SrYZn10 (space group Pmmm, #47) / r2SCAN meta-GGA / mean Bader basin volume (Sr) 18.6 Å³ / mean Bader basin volume (Y) 16.8 Å³ / mean Bader basin volume (Zn) 17.3 Å³
Y7In (space group Fm-3m, #225) / r2SCAN meta-GGA / mean Bader basin volume (Y) 27.9 Å³ / mean Bader basin volume (In) 48.0 Å³
BaZn3(CO3)4 (space group R32, #155) / r2SCAN meta-GGA / mean Bader basin volume (Ba) 21.6 Å³ / mean Bader basin volume (Zn) 9.0 Å³ / mean Bader basin volume (C) 3.1 Å³ / mean Bader basin volume (O) 13.2 Å³
K2Li2NpO4 (space group C2/m, #12) / r2SCAN+U / mean Bader basin volume (K) 19.4 Å³ / mean Bader basin volume (Li) 2.9 Å³ / mean Bader basin volume (Np) 16.6 Å³ / mean Bader basin volume (O) 17.1 Å³